Calculations on the (10-11) Cu2Pd3Ba surface [P6/mmm] (terminated by half a layer of Cu over BaPd2) with DFT-r2SCAN yield a vacuum work function of 3.41 eV.
Calculations on neutral V_Cu in Mg3CuO4 [Cmmm] (copper-rich environment) with DFT-r2SCAN yield a ΔEf of 0.96 eV.
Calculations on O_P in ordered Ga0.5Al0.5P [P-4m2] with DFT-HSE06 yield an ε(+1/-1) − Ev of 1.54 eV and an Ec − ε(+1/-1) of 0.74 eV.
With r2SCAN+rVV10, we obtain for an electron trapped by its own lattice distortion in cadmium telluromolybdate (CdMoTeO6) [P-421m] a trapping energy of 0.66 eV, an Ec − Et of 1.62 eV, a strain energy of the distorted lattice of 0.96 eV and a hopping barrier of 0.33 eV.
Calculations on Mg_In in InCd2AgSe4 [I-42m] with r2SCAN+rVV10 with HSE06 band edges yield an ε(0/-1) − Ev of 0.07 eV and an Ec − ε(0/-1) of 1.13 eV.
Calculations on Cl_S in antifluorite disodium sulfide [Fm-3m] (in the growth regime where the defect forms most readily) with r2SCAN with HSE06 band edges yield a midgap formation energy of -0.61 eV.
With r2SCAN with HSE06 band edges, we obtain for V_O in Al14Ca11O32 [C2] (4c site (0.22, 0.3, 0.63)) (remark: further charges may be stable) a zero-phonon line (ZPL) for hole capture at q = +1 of 2.46 eV, a structural relaxation energy after a defect of charge +1 captures a hole of 2.45 eV, a mean phonon energy Eph for capture of a hole by the +1 charge state of 46 meV and a classical barrier for nonradiative hole capture in charge state +1 of 0.00 eV.
With DFT-r2SCAN, we obtain for the (111) Heusler GaFeCo2 surface (terminated by Ga over Co) a vacuum work function of 4.77 eV.